DFT results

a Si dangling bond with mixed back-bonding (two C, one N) near nitrided-SiO₂-covered 4H-SiC(112̄0) (0.6 Å into the 4H-SiC from interface 2, total charge 0, reaction: Si• + H2 → Si-H + H) was studied in r²SCAN (remark: one path at one site in one model; the same calculation in HSE06 missed its lab check), where its energy of the initial state with respect to the neutral dangling bond plus free H₂ equals 0.38 eV and its ΔE_rxn (separated reactants → separated products) equals 0.73 eV.